DFT results

| crystal | symmetry | system | functional | remark | formation energy (charge 0, Fermi level at VBM) [eV] |
|---|---|---|---|---|---|
| BaMgBiF | P4/nmm, tetragonal | vacant Mg site, growth conditions most conducive to defect formation | r2SCAN+rVV10 with HSE06 band edges | further charges may be stable | 1.89 |